tetragonal As1 Ta1 (I41md), anion: As
functional: r²SCAN
ΔE_hydrolysis (to AsH3): -0.65 eV per H₂O